Compound  Symmetry  Method  Result  experimental value
TiHfPb₂O₆  R3  r2SCAN meta-GGA  theoretical density 9.17 g/cm3; signed distance to the hull of all other phases (positive above) 25 meV per atom; cohesive energy of the solid 6.01 eV atom⁻¹  -
TaIn₂Se₂  R3m  r2SCAN meta-GGA  theoretical density 7.73 g/cm3; signed distance to the hull of all other phases (positive above) 8 meV per atom; cohesive energy of the solid 4.15 eV atom⁻¹; DOS(E_F) 0.32 per eV per atom  -
CoSrN  P4/mmm  r2SCAN meta-GGA  theoretical density 5.12 g/cm3; signed distance to the hull of all other phases (positive above) -9 meV per atom; cohesive energy of the solid 4.37 eV atom⁻¹  -
CaCu4Cd2  I4/mmm  r2SCAN meta-GGA  theoretical density 7.26 g/cm3; signed distance to the hull of all other phases (positive above) 118 meV per atom; cohesive energy of the solid 2.87 eV atom⁻¹; DOS(E_F) 0.37 per eV per atom  -
Zr₂CCl₂  P-3m1  r2SCAN meta-GGA  theoretical density 4.64 g/cm3; signed distance to the hull of all other phases (positive above) -118 meV per atom; cohesive energy of the solid 6.04 eV atom⁻¹; DOS(E_F) 0.27 per eV per atom  -
Ta₂CS₂ (tantalum carbosulfide)  P-3m1  vdW-DF-cx  theoretical density 9.32 g/cm3; signed distance to the hull of all other phases (positive above) 89 meV per atom; DOS(E_F) 0.42 per eV per atom  -
WSi2  P6222  r2SCAN meta-GGA  theoretical density 9.93 g/cm3; signed distance to the hull of all other phases (positive above) 39 meV per atom; cohesive energy of the solid 6.04 eV atom⁻¹; DOS(E_F) 0.02 per eV per atom  WSi2 (C11b, I4/mmm): density = 9.87 g/cm³
Al₁₀Si₂₁As₉  P-4m2  r2SCAN meta-GGA  theoretical density 2.96 g/cm3; cohesive energy of the solid 4.25 eV atom⁻¹; DOS(E_F) 0.034 per eV per atom  -